DFT results

Compound, Case, Theory, Remark, Energy change from the starting configuration at s = 0.27 Å [meV per 10-atom cell], Energy change from the starting configuration at s = 0.54 Å [meV per 10-atom cell], Energy change from the starting configuration at s = 0.8 Å [meV per 10-atom cell], Energy change from the starting configuration at s = 1.05 Å [meV per 10-atom cell], Energy change from the starting configuration at s = 1.34 Å [meV per 10-atom cell]
a CuInP2S6-type monolayer of AgLaP2S6, "uniform polarization reversal at fixed lattice, starting with the dipole pointing down, s is the path length over all atoms", r2SCAN+rVV10, not checked against measurements, 13.1, 43.9, 81.0, 108.8, 120.4